Computed values

Compound & Case & Method & Remark & Result \\
\hline
underdense amorphous InGaZnO$_4$ of density 4.75 g/cm³ & O atom (bonded to 1 Ga and 2 Zn; to 2 Ga and 2 Zn without the defect; 2.74 Å from the defect) at an O vacancy holding two H (charge +2; as one H on metal and a hydroxyl; the missing O was bonded to 1 In, 1 Ga and 1 Zn; nearest metals Ga at 1.8 Å, In at 2.1 Å, Zn at 2.6 Å, Ga at 3.1 Å and Zn at 3.8 Å) & r2SCAN meta-GGA & such values missed their lab check; a learned potential made the glass & ¹⁷O NMR quadrupolar coupling parameter C_Q 3.95 MHz; EFG asymmetry parameter η 0.17 \\
amorphous Ga-Zn oxide (Ga:Zn = 5:1) & O atom (bonded to 3 Ga; 2.61 Å from the defect) at an O vacancy holding one H (charge -1; as H on metal; the missing O was bonded to 2 Ga and 1 Zn; nearest metals Ga at 1.2 Å, Ga at 1.8 Å, Zn at 2.5 Å, Ga at 3.3 Å and Ga at 3.3 Å) & LAK on r2SCAN geometries & such values missed their lab check; a learned potential made the glass; metals trap two of the electrons, and in HSE06 such forms are almost never as stable as charge +1 & ¹⁷O NMR quadrupolar coupling parameter C_Q 4.87 MHz \\